Calculated properties

r2SCAN on HSE06 geometries gives the B_Al-C_N associate in wurtzite AlN (charge 0, spin 1/2, about C1 symmetry, nucleus: Al with 3 N at 1.87 to 1.90 Å and 1 C at 2.00 Å, 2.0 Å from the atom with the most spin) (remark: the isotropic part lacks core polarization) an isotropic ²⁷Al hyperfine coupling a of -23.1 MHz and an axial ²⁷Al hyperfine coupling b (A∥ = a + 2b) of 2.21 MHz.
PBEsol on HSE06 geometries gives Al-site vanadium in alpha-Al2O3 (charge 0, spin 1, about C3 symmetry, nucleus: Al with 6 O at 1.85 to 1.99 Å, 2.69 Å from the atom with the most spin) (remark: the isotropic part lacks core polarization) an isotropic ²⁷Al hyperfine coupling a of -1.01 MHz and an axial ²⁷Al hyperfine coupling b (A∥ = a + 2b) of 0.79 MHz.